Computed values

We ran B3LYP-D4/C-PCM with 12 explicit outer waters on [VOCl2(OH)(H2O)]− in water (trigonal bipyramidal, doublet) and found that its mean bond length from V to Cl is 2.401 Å, its mean bond length from V to oxo is 1.592 Å, its mean bond length from V to hydroxide is 1.902 Å, its mean bond length from V to water is 2.043 Å, its number of hydrogen bonds donated to the outer waters is 3 and its number of hydrogen bonds accepted from the outer waters is 5.
When the aqueous [VOCl(OH)(H2O)3]⁺ ion (octahedral, spin multiplicity 1) is calculated with B3LYP-D4/C-PCM with 12 explicit outer waters, the mean bond length from V to Cl is 2.370 Å, the mean bond length from V to oxo is 1.570 Å, the mean bond length from V to hydroxide is 1.743 Å, the mean bond length from V to water is 2.117 Å, the number of hydrogen bonds donated to the outer waters is 6 and the number of hydrogen bonds accepted from the outer waters is 3.